First-principles data

amorphous SiO2 with 4.1 OH/nm², reaction O-H* + HfCp2Me2 → O-Hf(C5H5)2Me* + CH4 (HfCp2Me2 = bis(cyclopentadienyl)dimethylhafnium) at a full inhibitor layer of bis(dimethylamino)dimethylsilane (bound by SiMe2(NMe2)2 + H* → SiC4H12N* + C2H7N; 2.1 per nm²), less one molecule per cell,, 1.45 nm² cell by r2SCAN+rVV10 (remark: one patch of a glass that a learned potential made; the reference layer relaxed to a lower form; the slab has a lower form) => reacting H-C distance at the transition state 1.47 Å, reacting Hf-O distance at the transition state 2.68 Å, reacting O-H distance at the transition state 1.14 Å, reacting Hf-C distance at the transition state 2.43 Å
amorphous HfO2 with 6.7 OH/nm², reaction O-H* + Hf(MeCp)2Me2 → O-Hf(MeCp)Me2* + MeCpH (Hf(MeCp)2Me2 = dimethylbis(methylcyclopentadienyl)hafnium) at a full inhibitor layer of bis(dimethylamino)dimethylsilane (bound by SiMe2(NMe2)2 + H* → SiC4H12N* + C2H7N; 1.7 per nm²), 1.19 nm² cell by r2SCAN+rVV10 (remark: a surface atom is drawn up, over an unknown barrier; an unconfirmed saddle; one patch of a glass that a learned potential made) => reacting H-C distance at the transition state 1.33 Å, reacting Hf-O distance at the transition state 2.09 Å, reacting O-H distance at the transition state 1.33 Å, reacting Hf-C distance at the transition state (shortest of 5) 2.87 Å, reacting Hf-C distance at the transition state (longest of 5) 3.75 Å
amorphous Si3N4 film surface with NH2 and NH site densities of 4.3 and 4.3 nm⁻², respectively, reaction N-H* + Ru(PhEt)(Et-chd) → N-Ru(Et-chd)(PhEt·H)* (Ru(PhEt)(Et-chd) = (1-ethyl-1,4-cyclohexadiene)(ethylbenzene)ruthenium) at a full inhibitor layer of acetylacetone (enol) (bound by Hacac + NH2* → C5H7O2* + NH3; 3.4 per nm²), less one molecule per cell,, 1.16 nm² cell by r2SCAN+rVV10 (remark: one patch of a glass that a learned potential made; the slab has a lower form) => reacting H-C distance at the transition state 1.18 Å, reacting Ru-N distance at the transition state 3.53 Å, reacting N-H distance at the transition state 1.70 Å, reacting Ru-C distance at the transition state 2.49 Å